Formula	Space group	Case	Method	Result
rhombohedral C60 polymer (C)	R-3m	Sn on C's site	r2SCAN+rVV10, against HSE06's band edges	acceptor level position above Ev 1.00 eV; min(ET − EV, EC − ET) for the deepest defect level 0.32 eV; defect PL peak position 0.87 eV; defect capture barrier Eb (classical) 1.45 eV
Ag4Cd3Sn2Se9	P1	-	r2SCAN+rVV10	net spin moment 0.0 Bohr magnetons per atom